DFT results

1. *HCOOH → *CHOH + *O on N(CH3)2*-precovered Mo(321), 3.6 N(CH3)2* nm⁻², in-plane cell area 1.11 nm²: r2SCAN+rVV10//rev-vdW-DF2 (remark: the same calculation in rev-vdW-DF2 missed its lab check on clean surfaces' barriers; an adsorbed state may be short-lived) reverse Ea relative to isolated adsorbed products 1.49 eV
2. elementary step SiH3Cl* → SiH3* + Cl* on the Si-terminated (10-12) surface of NbSi2 at a preadsorbed Si coverage of 13.7 nm⁻², in-plane cell area 1.53 nm²: rev-vdW-DF2 (remark: this method missed its lab check on clean surfaces' barriers; the surface itself rearranges; the layer has a lower arrangement that the search missed) reverse Ea relative to isolated adsorbed products 1.55 eV
3. H2* → 2 H* on Co/Si-terminated CoSi(100) at 8.5 Cl nm⁻² precoverage, in-plane cell area 1.17 nm²: RPBE//rev-vdW-DF2 (remark: the surface itself rearranges) reverse Ea relative to isolated adsorbed products 0.33 eV, change in apparent activation energy relative to the clean surface, both measured from the gas phase 0.39 eV
4. splitting of surface-bound Si2H6 into 2 surface-bound SiH3 fragments on ruthenium(0001) with a pre-existing chlorine coverage of 5.9 atoms per nm², in-plane cell area 1.02 nm²: optB88-vdW//rev-vdW-DF2 (remark: the same calculation in rev-vdW-DF2 missed its lab check on clean surfaces' barriers; the barrier may be too low, as DFT didn't follow the whole path) reverse Ea relative to isolated adsorbed products 1.25 eV, transition-state energy referenced to the vapor-phase reactant -2.11 eV
5. SiH2I2* → SiH2I* + I* over Si-terminated Mo3Si(110) in the presence of 3.0 CO per nm², in-plane cell area 1.35 nm²: RPBE//rev-vdW-DF2 (remark: an adsorbed state may be short-lived) reverse Ea relative to isolated adsorbed products 0.53 eV
6. *HCOOH → *CHOH + *O on PF3*-precovered Rh(111), 3.0 PF3* nm⁻², in-plane cell area 1.01 nm²: r2SCAN+rVV10//rev-vdW-DF2 (remark: the same calculation in rev-vdW-DF2 missed its lab check on clean surfaces' barriers; an adsorbed state may be short-lived; the barrier may be too high, as the path starts above the reactants' lowest state; the slab's lower magnetic state isn't used) reverse Ea relative to isolated adsorbed products 0.85 eV
7. the reaction SiH2Cl2* → SiH2Cl* + Cl* on Ni-terminated δ-Ni2Si(100) (axes b < a < c) precovered with 5.7 CO per nm², 1.05 nm² cell: RPBE//rev-vdW-DF2 (remark: the layer rearranges into a higher form than its reference, and a lower one may exist; the barrier may be too high, as the path starts above the reactants' lowest state; the saddle has no imaginary mode on a rigid slab; the barrier may be too low, as DFT didn't follow the whole path) reverse Ea relative to isolated adsorbed products 1.07 eV
8. dissociation of adsorbed SiH3Cl into adsorbed SiH3 and Cl on the Br-covered, Si-terminated TaSi2(10-12) surface (7.9 Br nm⁻²), in-plane cell area 1.53 nm²: RPBE//rev-vdW-DF2 (remark: the surface itself rearranges; the layer rearranges into a lower form than its reference; an adsorbed state may be short-lived; the layer has a lower arrangement that the search missed; the layer rearranges into a higher form than its reference, and a lower one may exist; may include a further rebuilding of the surface) reverse Ea relative to isolated adsorbed products 0.63 eV
9. decomposition of adsorbed WCl to W and Cl adatoms on Si-terminated tetragonal-phase WSi2(112) already carrying 4.8 I adatoms per square nanometer, in-plane cell area 1.24 nm²: rev-vdW-DF2 (remark: this method missed its lab check on clean surfaces' barriers; the surface itself rearranges; the layer rearranges into a higher form than its reference, and a lower one may exist; the saddle has no imaginary mode on a rigid slab) reverse Ea relative to isolated adsorbed products 0.30 eV
10. the reaction CoH(PF3)4* → Co(PF3)4* + H* on Si-terminated CoSi2(111) precovered with 6.1 Si per nm², 1.49 nm² cell: rev-vdW-DF2 (remark: this method missed its lab check on clean surfaces' barriers; the surface itself rearranges; the barrier may be too low, as DFT didn't follow the whole path) reverse Ea relative to isolated adsorbed products 1.52 eV
11. SiH4(ads) → SiH3(ads) + H(ads) on MoSi2(112) (tetragonal, Si termination, Cl precoverage 4.8 nm⁻²), in-plane cell area 1.24 nm²: optB88-vdW//rev-vdW-DF2 (remark: the same calculation in rev-vdW-DF2 missed its lab check on clean surfaces' barriers; the surface itself rearranges; the layer rearranges into a higher form than its reference, and a lower one may exist; the saddle has no imaginary mode on a rigid slab) reverse Ea relative to isolated adsorbed products 0.67 eV